Calculated properties

When a surface Mo atom (bonded to H and 10 Mo, and to C of the adsorbate; level with the adsorbate-free surface's top heavy atom; one of 3 alike) beside intact adsorbed (2,4-dimethylpentadienyl)(ethylcyclopentadienyl)ruthenium on pristine Mo(110) (surface coverage 0.89 nm⁻²) is calculated with r²SCAN+rVV10 (remark: partly dissociated, with a bond stretched by over 18%), the d_Mo-H is 1.91 Å, the smallest bonded Mo–Mo distance is 2.65 Å, the length of the longest molybdenum–molybdenum bond is 3.13 Å and the interatomic distance of the Mo-C bond (substrate to adsorbate) is 2.35 Å.